Compound & Space group & Method & ħω_p [eV] & RMS Fermi velocity [×10⁵ m/s] & ρ$_0$ × λ [×10⁻¹⁶ Ω m²] & ω$_p$,min [eV] & Largest principal plasma frequency [eV] & Resistivity–mean free path product along the best axis [×10⁻¹⁶ Ω m²] \\
\hline
La2RuIr3As4 & P-4m2 & r2SCAN & 3.21 & 4.39 & 21.9 & 2.18 & 3.62 & 17.2 \\
FeRhPt$_2$ & P4/mmm & r2SCAN & 6.68 & 6.11 & 7.68 & 5.09 & 7.35 & 6.21 \\
FePd$_6$Bi & P4/mmm & r2SCAN & 2.36 & 3.12 & 30.6 & 2.11 & 2.48 & 26.8 \\
Sc$_4$AsPSe$_2$ & P2/m & r2SCAN & 4.23 & 5.74 & 16.4 & 3.55 & 4.58 & 14.2 \\